Computed values

B3LYP-D4/C-PCM with 12 explicit outer waters predicts that aqueous [Ce(C6H8N3O2)(H2O)7]²⁺ (tricapped trigonal prismatic, doublet, ligand bound by 1 amine N and 1 carboxyl O, protonated at ring N; ligand, in any protonation state: L-histidinate) has an avg. d(Ce–O_carboxyl) of 2.495 Å, a mean Ce–N_amine distance of 2.678 Å, an average Ce–O_w bond distance of 2.630 Å, a number of hydrogen bonds accepted from the solute by outer-shell water molecules of 11 and a number of HOH···solute hydrogen bonds from the outer waters of 5.